Simulation summary

[HISS] silicon monovacancy near the interface of Si2N2O with the (001) face of silicon, 5.2 Å into the Si from interface 1, at a site bonded to 4 Si (remark: one site in one model; a nearby site is lower; a lower state of another sort isn't counted; the same calculation in HSE06 missed its lab check): effective correlation energy U (charge +1) = 0.10 eV, effective correlation energy U (charge 0) = 1.14 eV, effective correlation energy U (charge -1) = 0.28 eV
[hybrid DFT (HSE06)] N vacancy close to the Si3N4/GaN interface for the two polar orientations of GaN, 2.2 Å into the amorphous Si3N4 from interface 2, the N face, (000-1), of GaN against Si3N4, at a site bonded to 3 Si (remark: one site in one model; a nearby site is lower; a lower state of another sort isn't counted; its rebonding leaves an atom further out short of a bond; not converged with the cell's size; this method missed its lab check): effective correlation energy U (charge +2) = -0.60 eV
[HISS] interstitial O atom in the vicinity of the a-Al2O3/a-InGa3Zn2O8 interface, 5.8 Å into the amorphous InGa3Zn2O8 from interface 1, bonded to 1 O at charge +2, bonded to 1 Ga + 2 In + 1 Zn at charge -2 (remark: one site in one model; the defect moves or rebonds away from this site; its depth differs with its charge; the same calculation in HSE06 missed its lab check): effective correlation energy U (charge 0) = 1.31 eV, effective correlation energy U (charge -1) = -1.28 eV
[TASK] interstitial N atom in the vicinity of the a-HfO2/a-InGaZn4O7 interface, 0.6 Å into the amorphous HfO2 from interface 2, bonded to 3 O at charge +5, bonded to 1 Hf + 1 In + 1 O + 1 Zn at charge -1 (remark: one site in one model; includes a wider rearrangement of the stack; not converged with the cell's size; its depth differs with its charge; the same calculation in HSE06 missed its lab check): effective correlation energy U (charge +4) = -0.04 eV, effective correlation energy U (charge +3) = 0.30 eV, effective correlation energy U (charge +2) = 0.17 eV
[DFT (r2SCAN)] interstitial oxygen in amorphous InGaZnO4 quenched at 270 K/ps, at a site where it rests at charge 0 as a peroxide ion, with O bonded to Zn at 2.01 Å, Zn at 2.05 Å, In at 2.34 Å, and O bonded to Zn at 2.06 Å, Ga at 2.14 Å (remark: a learned potential made the glass; not checked against measurements, and a related check on crystals missed; a single hole may be bound too weakly; one site in one model; includes a lasting rearrangement of the glass; a lower form of another sort isn't counted): effective correlation energy U = -0.74 eV
[TASK] near-interface V_O in a Hf0.5Zr0.5O2/SiO2/Si(001) heterostructure, 0.1 Å into the amorphous SiO2 from interface 2, the first interface of SiO2 with Hf0.5Zr0.5O2, at a site bonded to 1 Hf + 1 Si + 1 Zr (remark: one site in one model; not converged with the cell's size; the same calculation in HSE06 missed its lab check): effective correlation energy U (charge +1) = 0.19 eV
[TASK] C vacancy near the SiO2 interface on both polar faces of 4H-SiC (model 3), 3.8 Å into the 4H-SiC from interface 1, the Si face, (0001), of 4H-SiC against SiO2, at a site bonded to 4 Si (remark: one site in one model; the same calculation in HSE06 missed its lab check): effective correlation energy U (charge +1) = 0.18 eV, effective correlation energy U (charge 0) = 1.26 eV, effective correlation energy U (charge -1) = -0.07 eV
[TASK] an O vacancy near the interface of amorphous Al2O3 on β-Ga2O3(-201), 1.1 Å into the β-Ga2O3 from interface 1, at a site bonded to 3 Ga (remark: one site in one model; not converged with the cell's size; the same calculation in HSE06 missed its lab check): effective correlation energy U (charge +1) = -0.63 eV
[hybrid DFT (HSE06)] an O vacancy near the interface of orthorhombic Hf0.5Zr0.5O2(100) on amorphous Al2O3, 3.9 Å into the amorphous Al2O3 from interface 2, at a site bonded to 3 Al (remark: one site in one model; a nearby site is lower; a lower state of another sort isn't counted; includes a wider rearrangement of the stack; not converged with the cell's size; a lower structure may be missing; this method missed its lab check): effective correlation energy U (charge +1) = -1.66 eV
[hybrid DFT (HSE06)] Ga vacancy near the GaN(0001)/HfO2 interface, 3.5 Å into the GaN from interface 1, the Ga face, (0001), of GaN against HfO2, at a site bonded to 4 N (remark: one site in one model; a broken-symmetry spin state; this method missed its lab check): effective correlation energy U (charge -1) = 0.55 eV
[TASK] interstitial H near the interface of Al2O3 on cation-terminated In0.5Ga0.5As(001), 7.3 Å into the In0.5Ga0.5As from interface 1, the upper cation-terminated (001) face of In0.5Ga0.5As against Al2O3, bonded to 1 As at charge +1, bonded to 1 Ga at charge -1 (remark: one site in one model; the same calculation in HSE06 missed its lab check): effective correlation energy U (charge 0) = -0.77 eV
[HISS] interstitial O atom in the vicinity of the a-ZrO2/a-Al2O3 interface, 2.7 Å into the amorphous Al2O3 from interface 1, bonded to 1 Al + 1 O at charge +2, bonded to 2 Al + 1 Zr at charge -2 (remark: one site in one model; not converged with the cell's size; its depth differs with its charge; the same calculation in HSE06 missed its lab check): effective correlation energy U (charge 0) = 0.67 eV, effective correlation energy U (charge -1) = -0.06 eV
[TASK] missing In atom near the HfO2/InAs(001) interface, In-terminated on the InAs side, 3.5 Å into the InAs from interface 2, the lower cation-terminated (001) face of InAs against HfO2, at a site bonded to 4 As (remark: one site in one model; a nearby site is lower; a lower state of another sort isn't counted; not converged with the cell's size; the same calculation in HSE06 missed its lab check): effective correlation energy U (charge -2) = -0.42 eV
[hybrid DFT (HSE06)] a Ga vacancy near the interface of pseudomorphic Al0.5Ga0.5N on GaN(0001), 1.6 Å into the Al0.5Ga0.5N from interface 1, the Ga face, (0001), of GaN against Al0.5Ga0.5N, at a site bonded to 4 N (remark: one site in one model; this method missed its lab check): effective correlation energy U (charge -1) = 0.38 eV, effective correlation energy U (charge -2) = 0.42 eV
[TASK] O vacancy near the interface of monoclinic ZrO2(001) on amorphous SiO2, 0.6 Å into the amorphous SiO2 from interface 2, at a site bonded to 1 Si + 1 Zr (remark: one site in one model; the same calculation in HSE06 missed its lab check): effective correlation energy U (charge 0) = 1.61 eV, effective correlation energy U (charge -1) = 0.68 eV
[hybrid DFT (HSE06)] Al vacancy close to the SiO2/Al0.25Ga0.75N interface for the two polar orientations of Al0.25Ga0.75N, 5.9 Å into the Al0.25Ga0.75N from interface 1, the metal face, (0001), of Al0.25Ga0.75N against SiO2, at a site bonded to 4 N (remark: one site in one model; a broken-symmetry spin state; this method missed its lab check): effective correlation energy U (charge 0) = 0.54 eV
[DFT (r2SCAN)] a Ge vacancy near the interface of SiO2 on Si0.75Ge0.25(001) strained to Si, 4.7 Å into the Si0.75Ge0.25 from interface 2, at a site bonded to 1 Ge + 3 Si (remark: one site in one model; the defect moves or rebonds away from this site; not converged with the cell's size; the same calculation in HSE06 missed its lab check): effective correlation energy U (charge -2) = 0.69 eV
[HISS] interstitial H near the interface of amorphous Al2O3 on ZnO(11-20), 2.3 Å into the ZnO from interface 1, bonded to 1 O at charge +1, bonded to 2 Zn at charge -1 (remark: one site in one model; the same calculation in HSE06 missed its lab check): effective correlation energy U (charge 0) = -3.96 eV
[hybrid DFT (HSE06)] O interstitial defect in the vicinity of the orthorhombic HfO2(100)/a-SiO2 interface, 0.1 Å into the orthorhombic HfO2 from interface 1, bonded to 4 Hf at charge +1, bonded to 3 Hf at charge -2 (remark: one site in one model; the defect moves or rebonds away from this site; its depth differs with its charge; this method missed its lab check): effective correlation energy U (charge 0) = 1.79 eV, effective correlation energy U (charge -1) = -1.55 eV
[hybrid DFT (HSE06)] oxygen interstitial (O_i) in amorphous Ga-Zn oxide with Ga:Zn = 5:1, at a site where it rests at charge 0 as a peroxide ion, with O bonded to Ga at 1.92 Å, Ga at 2.02 Å, and O bonded to Zn at 1.99 Å, Ga at 2.05 Å (remark: a learned potential made the glass; not checked against measurements, and a related check on crystals missed; a single hole may be bound too weakly; one site in one model): effective correlation energy U = -0.18 eV
[HISS] near-interfacial V_O in an amorphous La2O3/HfO2 bilayer, both layers amorphous, 2.3 Å into the amorphous La2O3 from interface 1, at a site bonded to 4 La (remark: one site in one model; not converged with the cell's size; the same calculation in HSE06 missed its lab check): effective correlation energy U (charge -1) = 0.50 eV
[HISS] nitrogen vacancy (V_N) in the vicinity of the Al2O3/Al0.25Ga0.75N(0001) interface, 0.9 Å into the Al0.25Ga0.75N from interface 2, the N face, (000-1), of Al0.25Ga0.75N against Al2O3, at a site bonded to 1 Al + 3 Ga (remark: one site in one model; the same calculation in HSE06 missed its lab check): effective correlation energy U (charge +1) = 2.72 eV, effective correlation energy U (charge 0) = 0.41 eV
[DFT (r2SCAN)] interstitial C atom close to the interface between Al2O3 and 4H-SiC(0001), 1.7 Å into the amorphous Al2O3 from interface 2, the C face, (000-1), of 4H-SiC against Al2O3, bonded to 1 Al + 2 O at charge 0, bonded to 2 Al + 1 O at charge -4 (remark: one site in one model; includes a wider rearrangement of the stack; involves a charge that breaks a bond of the interface's own; the defect moves or rebonds away from this site; not converged with the cell's size; the same calculation in HSE06 missed its lab check): effective correlation energy U (charge -3) = -0.16 eV
[DFT (r2SCAN)] interstitial H near the interface of non-crystalline SiO2 on β-Ga2O3(010), 1.6 Å into the amorphous SiO2 from interface 2, bonded to 1 O at charge +1, bonded to 1 Ga at charge -1 (remark: one site in one model; the H stays a proton, with its electrons on the stack's own atoms; its depth differs with its charge; the same calculation in HSE06 missed its lab check): effective correlation energy U (charge 0) = -1.24 eV